Calculated properties

Compound & Space group & Method & Result \\
\hline
manganic phosphate & C2/c, monoclinic & r²SCAN+U & nearest neighbours (P–O) 1.50 Å; nearest neighbours (Mn–O) 1.83 Å \\
BiPdAs & P213, cubic & r²SCAN & nearest neighbours (Pd–As) 2.55 Å; nearest neighbours (Bi–As) 2.76 Å \\
NiCo3 & P21/m, monoclinic & r²SCAN & nearest neighbours (Co–Co) 2.44 Å; nearest neighbours (Ni–Ni) 2.44 Å \\
PaSrLi2Cl8 & Cmmm, orthorhombic & r²SCAN+rVV10 & nearest neighbours (Li–Cl) 2.38 Å; nearest neighbours (Pa–Cl) 2.60 Å; nearest neighbours (Sr–Cl) 2.79 Å \\
Nb2VPd & P4/mmm & r²SCAN & nearest neighbours (Nb–V) 2.69 Å; nearest neighbours (Nb–Pd) 2.83 Å \\
PuPoO4 & I41/amd, tetragonal & r²SCAN+U & nearest neighbours (Po–O) 2.35 Å; nearest neighbours (Pu–O) 2.35 Å \\
In3Fe2La3 & C2/m, monoclinic & r²SCAN & nearest neighbours (Fe–Fe) 2.59 Å; nearest neighbours (La–Fe) 2.66 Å; nearest neighbours (Fe–In) 2.67 Å; nearest neighbours (La–In) 3.29 Å \\
RuTl2F6 & C2/m, monoclinic & r²SCAN & nearest neighbours (Ru–F) 1.89 Å; nearest neighbours (Tl–F) 2.94 Å \\
V2Ru3Ge2 & R3m & r²SCAN & nearest neighbours (V–Ru) 2.44 Å; nearest neighbours (Ru–Ge) 2.46 Å \\
K8Sb2Po & Immm, orthorhombic & r²SCAN+rVV10 & nearest neighbours (K–K) 3.53 Å; nearest neighbours (K–Sb) 3.55 Å; nearest neighbours (K–Po) 3.57 Å \\
Pd9Fe2Mg & P4/mmm, tetragonal & r²SCAN & nearest neighbours (Fe–Pd) 2.68 Å; nearest neighbours (Pd–Pd) 2.71 Å; nearest neighbours (Mg–Pd) 2.75 Å \\
MnIn2Br6Cl2 & C2/m & r²SCAN+U+rVV10 & nearest neighbours (In–Cl) 2.42 Å; nearest neighbours (In–Br) 2.46 Å; nearest neighbours (Mn–Cl) 2.57 Å \\
Zn3Au2RhZr3 & P-62m, hexagonal & r²SCAN & nearest neighbours (Rh–Zn) 2.68 Å; nearest neighbours (Au–Zn) 2.70 Å; nearest neighbours (Zr–Rh) 2.75 Å \\
CsRu(SO4)2 & C2/m & r²SCAN & nearest neighbours (S–O) 1.45 Å; nearest neighbours (Ru–O) 2.03 Å; nearest neighbours (Cs–O) 3.14 Å \\
GaPtScGe & Cmc21, orthorhombic & r²SCAN & nearest neighbours (Ga–Ge) 2.55 Å; nearest neighbours (Pt–Ge) 2.56 Å; nearest neighbours (Sc–Pt) 2.81 Å \\
C12H13N3O4 & Cc, monoclinic & r²SCAN+rVV10 & nearest neighbours (H–O) 0.99 Å; nearest neighbours (H–N) 1.02 Å; nearest neighbours (C–H) 1.08 Å; nearest neighbours (O–N) 1.24 Å; nearest neighbours (C–N) 1.33 Å; nearest neighbours (C–O) 1.35 Å \\
V4Si2C & Pbam, orthorhombic & r²SCAN & nearest neighbours (V–C) 2.01 Å; nearest neighbours (V–Si) 2.48 Å \\
Bi2AgS3F & P21/m, monoclinic & r²SCAN & nearest neighbours (Bi–F) 2.46 Å; nearest neighbours (Bi–S) 2.59 Å; nearest neighbours (Ag–S) 2.72 Å \\
Pt2Sc7S2 & Imm2, orthorhombic & r²SCAN & nearest neighbours (Sc–Pt) 2.64 Å; nearest neighbours (Sc–S) 2.67 Å \\
EuBa3F10 & P-1, triclinic & r²SCAN & nearest neighbours (F–F) 1.95 Å; nearest neighbours (Eu–F) 2.15 Å; nearest neighbours (Ba–F) 2.61 Å \\
Ag5Th & F-43m, cubic & r²SCAN & nearest neighbours (Ag–Ag) 2.75 Å; nearest neighbours (Th–Ag) 3.25 Å \\
IrNi2Zr & Pmmn, orthorhombic & r²SCAN & nearest neighbours (Ni–Ir) 2.55 Å; nearest neighbours (Zr–Ni) 2.72 Å \\
Sn2WF8 & C2/m & r²SCAN+U+rVV10 & nearest neighbours (W–F) 1.95 Å; nearest neighbours (Sn–F) 2.09 Å \\
Mg4Rh2Ag & R-3m & r²SCAN & nearest neighbours (Mg–Rh) 2.62 Å; nearest neighbours (Mg–Ag) 2.77 Å \\